Computed values

1. monoclinic GaInTa4 in C2/m, #12, +1% biaxial strain in the (001) plane: r2SCAN maximum first-shell In–neighbour separation r_max 2.985 Å, lattice strain Δd/d_0 of the (001) planes -1.317 %
2. trigonal In3Ni2Co in P-3m1, #164: LDA near-Fermi-level density of states (DOS, window half-width ≈ 0.2 eV) 0.776 states/eV per atom, largest local spin magnetic moment μ_spin 0.001 μ_B
3. orthorhombic perovskite MgGeO3: SCAN (remark: doubtful: it includes the strain energy of another functional's geometry) ΔH_f -2.32 eV/atom; vs expt.: MgGeO3 (phase not stated): formation enthalpy = -1208.3 kJ/mol, or -2.5046 eV/atom (298 K)
4. Ca4Ag4Bi3Sb in I4mm: PBEsol volume 25.6 Å³/atom
5. tetragonal In6Co in P4/mmm, #123, +1% uniaxial strain along [100]: HSE06 volume 23.2 Å³/atom
6. tetragonal Co2RuMgC in P4/mmm, #123: PBEsol μ_orb of the most magnetic element 0.020 μ_B, Poisson's ratio from the Hill-averaged bulk and shear moduli 0.243, polycrystalline longitudinal sound velocity 6.687 km s⁻¹, shear sound speed (polycrystalline) 3.895 km s⁻¹, Debye temperature derived from elastic moduli 572.8 K
7. Ag4Sn in C2/m: MACE-MPA-0 (machine-learned potential) (remark: doubtful) ΔH_f -0.02 eV/atom
8. tetragonal CuPN2 in I-42d, #122: LDA median energy of optical transitions 7.455 eV
9. triclinic Cu4P3Te4 in P-1, #2: M08-SO computed bandgap energy 3.24 eV
10. cubic AlCrF6 in Fm-3m, #225: MACE-MPA-0 (machine-learned potential) volume 13.4 Å³/atom
11. tetragonal Pt15Fe4Mn in P4/mmm, #123: r2SCAN near-Fermi-level density of states (DOS, window half-width ≈ 0.4 eV) 0.746 states/eV per atom, spin polarisation in the vicinity of the Fermi level -21.51 %, largest local spin magnetic moment μ_spin 4.081 μ_B
12. FeRh2In in P4/mmm, spins parallel: MS0 net magnetic moment μ 1.05 Bohr magnetons per atom